Calculated properties

| Compound | Symmetry | Functional | Lowest optical phonon frequency at Γ (imaginary shown as negative) [1/cm] |
|---|---|---|---|
| ordered Mg0.5Hg0.25Zn0.25Se | P-4m2, No. 115 | r²SCAN | 25.16 |